Simulation summary

When the (110) surface of MgCdO2 [P4/mmm] (9.2 Å film) is calculated with PBE, the calculated band-gap energy is 0.46 eV.

When NbSnSe₃S [Pm] is calculated with PBE+D3(BJ), the calculated band-gap energy is 0.00 eV.

When Si₂GeN₄ [P2₁/m] is calculated with HSE06@PBE, the calculated band-gap energy is 5.22 eV.

We ran PBE on TiRuV₄W₂O₂₀ [Pm] (remark: doubtful: the gap is so narrow that the bands may be crossed or inverted) and found that its calculated band-gap energy is 0.08 eV.